Simulation summary

Crystal, Theory, Remark, "Substitution energy (Sc taken from solid Sc, Si returned to solid Si) [eV]"
"Sc_Si in NbSi2(10-12) (Si termination, depth 4.1 Å)", RPBE on rescaled rev-vdW-DF2 geometries, the same calculation in rev-vdW-DF2 missed its lab check on pure metals, 1.36